Simulation summary

ZnO in the rock-salt structure with Be occupying 4 of the 16 Zn sites in the cell, one quasi-random cell, stress-free, space group P1, pseudocubic axes a ≤ b ≤ c, single domain at 0 K and fixed strain; DFT (PBEsol) (remark: the same calculation in r2SCAN+rVV10 missed its lab check; the rock-salt cell is probably only metastable; the rock-salt cell is far from its ideal form; functionals give different forms of the rock-salt cell); smallest principal static dielectric constant εs,min 14.8; intermediate principal static dielectric constant 15.5; highest principal value of the static permittivity tensor 20.7